Formula, Space group, Case, Method, Remark, Result
LiLa2AuO2Se2, P-4m2, +1.6% biaxial strain in the (001) plane, GGA-PBEsol, -, mean atomic volume 18.9 Å3/atom
tetragonal La2CdCu, P4/mmm, -, HSE, -, enthalpy of formation -0.25 eV/atom
orthorhombic KLi2Bi, Pmmn, -, MACE-MPA-0+D3(BJ) (machine-learned potential), -, bulk modulus 19 GPa
trigonal HfMo2C2N, P3m1, -, PET-OMat-S (machine-learned potential), doubtful: the cell is unstable against strain in DFT, Hill shear modulus 56.80 GPa; E_VRH 157.4 GPa; elastic constant C11 355.1 GPa; elastic constant C12 231.2 GPa; elastic constant C13 143.5 GPa; elastic constant C33 330.3 GPa
orthorhombic Nb2Ti2CN2, Imm2, -, GGA-PBEsol, -, lowest q = 0 optical phonon frequency ν_opt (minus sign if imaginary) 175.2 1/cm; e-ph coupling constant 0.559; average distance an electron travels between collisions at 300 K 3.509 nm
rhombohedral Ti3SeS5, R3, -, HSE06+D3(BJ), -, mean atomic volume 18.3 Å3/atom
orthorhombic CdPtSn2O6, Cmmm, under 6 GPa pressure, optB88-vdW, -, DOS near E_F (about ±0.2 eV) 0.073 states/eV per atom
orthorhombic NaInH4, Cmcm, -, r²SCAN, -, D_calc 2.627 g/cm3; average nearest-neighbor distance 1.849 Å; a-axis length 7.322 Å; length of lattice vector b 6.772 Å; unit cell dimension c 7.232 Å; average distance from the In site to its 4 nearest neighbors 1.768 Å
cubic Ba2NbSnO6, Fm-3m, -, TPSS, -, calculated E_gap 0.00 eV
rhombohedral RbReCl6, R-3, lattice fixed to that of CsReCl6, MS-B86bl, -, DOS near E_F (about ±0.2 eV) 0.642 states/eV per atom; spin polarization P close to the Fermi level 100 %; maximum local spin moment 1.634 μB
orthorhombic Mg3Hf2ZrNi6, Immm, -, r²SCAN, -, D_calc 8.195 g/cm3; average nearest-neighbor distance 2.663 Å; a-axis length 4.374 Å; length of lattice vector b 6.168 Å; unit cell dimension c 13.12 Å; average distance between Zr and its 8 nearest neighbours 2.691 Å
rhombohedral Li2SnGeBr6, R3, -, r²SCAN, -, lowest q = 0 optical phonon frequency ν_opt (minus sign if imaginary) 39.57 1/cm; mean long-wavelength refractive index 1.958